First-principles data

We ran HSE06 on a chromium interstitial in cubic ceria and found that its zero-phonon line (ZPL) for electron capture at q = +4 is 2.02 eV, its Franck–Condon relaxation energy on electron trapping by the +4 charge state is 0.98 eV, its mean energy of the phonons coupled to electron capture by a center of charge +4 is 60 meV, its lower bound on the HR factor for electron capture at charge +4 is 16.5, its classical NMP barrier (e⁻ capture, initial charge state +4) is 0.28 eV and its peak emission energy E_em for electron capture at charge +4 (if radiative) is 1.05 eV. When S on O's site in alpha-PbO2-type GeO2 in Pbcn is calculated with r2SCAN with HSE06 band edges (remark: further charges may be stable), the zero-phonon energy for hole capture at a centre of charge 0 is 2.08 eV, the lattice relaxation energy for hole capture by the 0 charge state is 0.93 eV, the average phonon energy ⟨ħω⟩ for hole trapping at a defect of charge 0 is 58 meV, the lower bound on the Huang–Rhys factor S for hole capture in charge state 0 is 16.1, the classical energy barrier for hole capture by multiphonon emission at charge 0 is 0.35 eV and the emission peak energy for radiative hole capture in charge state 0 is 1.14 eV. When an oxygen-site vacancy in rhombohedral K2Ge(IO3)6 in R-3, No. 148 (18f (0.06, 0.54, 0.12)) is calculated with r2SCAN with HSE06 band edges (remark: further charges may be stable), the zero-phonon line (ZPL) for electron capture at q = +2 is 2.64 eV, the Franck–Condon relaxation energy on electron trapping by the +2 charge state is 2.01 eV, the mean energy of the phonons coupled to electron capture by a center of charge +2 is 18 meV, the lower bound on the HR factor for electron capture at charge +2 is 109.1 and the classical NMP barrier (e⁻ capture, initial charge state +2) is 0.05 eV. We ran r2SCAN with HSE06 band edges on an oxygen-site vacancy in rhombohedral Ca2Pt3O8 in R-3m, No. 166 (multiplicity 6, Wyckoff letter c, fractional position 0, 0, 0.1) (remark: further charges may be stable) and found that its zero-phonon energy for hole capture at a centre of charge -1 is 1.63 eV, its lattice relaxation energy for hole capture by the -1 charge state is 0.47 eV, its average phonon energy ⟨ħω⟩ for hole trapping at a defect of charge -1 is 39 meV, its lower bound on the Huang–Rhys factor S for hole capture in charge state -1 is 12.1, its classical energy barrier for hole capture by multiphonon emission at charge -1 is 0.73 eV and its emission peak energy for radiative hole capture in charge state -1 is 1.17 eV. We ran r2SCAN with HSE06 band edges on substitutional magnesium on the indium site in brownmillerite barium indate (on the 4b lattice site at 0.25, 0.56, 0.03) (remark: further charges may be stable) and found that its zero-phonon line (ZPL) for electron capture at q = 0 is 1.60 eV, its Franck–Condon relaxation energy on electron trapping by the 0 charge state is 0.93 eV, its mean energy of the phonons coupled to electron capture by a center of charge 0 is 41 meV, its lower bound on the HR factor for electron capture at charge 0 is 22.5, its classical NMP barrier (e⁻ capture, initial charge state 0) is 0.12 eV and its peak emission energy E_em for electron capture at charge 0 (if radiative) is 0.67 eV. We ran r2SCAN+rVV10 with HSE06 band edges on H vacancy in KF·2H2O in Pmc21 (site 2b at 0.5 0.27 0.71) and found that its zero-phonon line (ZPL) for electron capture at q = 0 is 3.89 eV, its Franck–Condon relaxation energy on electron trapping by the 0 charge state is 1.71 eV, its mean energy of the phonons coupled to electron capture by a center of charge 0 is 103 meV, its classical NMP barrier (e⁻ capture, initial charge state 0) is 0.69 eV, its peak emission energy E_em for electron capture at charge 0 (if radiative) is 2.18 eV and its emission linewidth at room temperature for electron capture by the 0 charge state is 1.01 eV. We ran DD-RSH-CAM on substitutional fluorine on the selenium site in alpha-arsenic triselenide (Wyckoff position 4e at (0.13, 0.62, 0.6)) and found that its zero-phonon energy for hole capture at a centre of charge 0 is 1.13 eV, its lattice relaxation energy for hole capture by the 0 charge state is 0.58 eV, its average phonon energy ⟨ħω⟩ for hole trapping at a defect of charge 0 is 16 meV, its lower bound on the Huang–Rhys factor S for hole capture in charge state 0 is 36.5, its classical energy barrier for hole capture by multiphonon emission at charge 0 is 0.13 eV and its emission peak energy for radiative hole capture in charge state 0 is 0.55 eV. We ran r2SCAN+rVV10 with HSE06 band edges on a hydrogen interstitial in orthorhombic CuP2Se in Pbca, No. 61 and found that its zero-phonon energy for hole capture at a centre of charge 0 is 0.97 eV, its lattice relaxation energy for hole capture by the 0 charge state is 0.26 eV, its average phonon energy ⟨ħω⟩ for hole trapping at a defect of charge 0 is 23 meV, its lower bound on the Huang–Rhys factor S for hole capture in charge state 0 is 11.2, its classical energy barrier for hole capture by multiphonon emission at charge 0 is 0.49 eV and its emission peak energy for radiative hole capture in charge state 0 is 0.71 eV.